Computed values

Q: What does r2SCAN+D4 give for BPH2F6 [P2_1/m, no. 11]?
A: The magnetization M is 0.00 Bohr magnetons per atom.